Calculated properties

We ran DFT (PBEsol) on Cu3 Pt2 Y1 (space group Imm2, No. 44) and found that its average volume per atom is 15.4 A^3/atom.

We ran HSE06 hybrid DFT on KGeNO (space group Pmmn) and found that its average volume per atom is 12.4 A^3/atom.

When Be2 Cd1 Se2 Te4 Zn3 (space group C2, No. 5) (under uniaxial strain of +1% in the [100] direction) is calculated with HSE06 hybrid DFT, the longest center-to-vertex distance in the Be coordination polyhedron is 2.472 Å and the average transverse strain is -0.334 %.

When Cd2 Se1 Te1 (space group R-3m, No. 166) is calculated with r2SCAN meta-GGA, the average volume per atom is 25.5 A^3/atom.

We ran TASK on Al1 As1 Ga2 S1 Se2 (space group Cm, No. 8) and found that its conduction-band effective mass is 0.18 mₑ.

When BaSr3Mg2As4 (space group Cm) is calculated with MACE-MPA-0 (machine-learned potential) (remark: without LO-TO splitting), the highest phonon wavenumber at q = 0 (without LO–TO splitting) is 247 cm-1.

When Si1 Zr1 (orthorhombic) is measured, the formation enthalpy is -0.768 eV/atom. When Si1 Zr1 (space group Fm-3m, No. 225) is calculated with MS2, the formation energy per atom is -0.63 eV per atom.

We ran DFT (PBEsol) on H6 Pd1 Rb2 (space group Fm-3m, No. 225) and found that its lowest optical phonon frequency at Γ (imaginary shown as negative) is 74.82 cm-1, its mean electronic dielectric constant ε_∞ is 2.849, its direction-averaged n(0) is 1.688 and its birefringence (n_e − n_o) is 0.000.

We ran DFT (PBEsol) on Cu2 Ga1 In1 Se4 (space group I-4, No. 82) and found that its lowest optical phonon frequency at Γ (imaginary shown as negative) is 58.91 cm-1, its orientation-averaged phonon thermal conductivity at 300 K is 7.151 W/mK, its lattice thermal conductivity perpendicular to the c axis at 300 K is 7.156 W/mK, its κ_ph ∥ c at 300 K is 7.142 W/mK and its isotopically pure lattice thermal conductivity κ_pure at 300 K, averaged over x, y and z is 7.213 W/mK.

We ran HSE06 hybrid DFT on C1 Ge2 Sn1 (space group R3m, No. 160) ((0001) biaxial strain, ε = -1%) and found that its calculated energy band gap is 0.00 eV.

We ran HSE06+D3(BJ) on S2 Se4 Sn2 Zr1 (space group P3m1, No. 156) (under uniaxial strain of +1.2% in the [0001] direction) and found that its calculated smallest valence-to-conduction band gap at the same k-point is 1.527 eV, its total energy per atom referenced to zero strain is 0.429 meV atom⁻¹ and its axial stress under uniaxial loading (tensile positive) is 0.462 GPa.

We ran DFT (PBEsol) on Cd1 O6 Sn1 Te1 (space group P312, No. 149) and found that its ε(0) is 11.5.